DFT results

Q: What does HSE06 ΔSCF on r²SCAN+rVV10 geometries give for a surface Zn atom (bonded to 3 O, and to N of the adsorbate; 0.1 Å below the adsorbate-free surface's top heavy atom; one of 2 alike) beside the adsorbed product of the step Sn(NMe2)4 → Sn(NMe2)3* + NMe2* on pristine (10-10)-oriented slab of wurtzite-phase ZnO (surface concentration Γ = 0.75 nm⁻²) (remark: its lab check passed, but had no case like this; the product may have lower forms)?
A: The XPS chemical shift of Zn 2p3/2 from the substrate component is 0.60 eV.